Computed values

## tetragonal Ni5InAs (P4/mmm)
DFT (r2SCAN) results
3d-projected electron count per Ni site in the occupied bands: 8.9
occupied Ni 3d band centre relative to EF: -1.84 eV
5s-projected electron count per In site in the occupied bands: 1.3
occupied In 5s band centre relative to EF: -6.92 eV
5p-projected electron count per In site in the occupied bands: 2.5
occupied In 5p band centre relative to EF: -3.92 eV

## monoclinic Sc5AsTe5 (C2/m)
r2SCAN+rVV10 results
5s-projected electron count per Te site in the occupied bands: 1.7
occupied Te 5s band centre relative to EF: -12.08 eV
5p-projected electron count per Te site in the occupied bands: 4.7
occupied Te 5p band centre relative to EF: -3.70 eV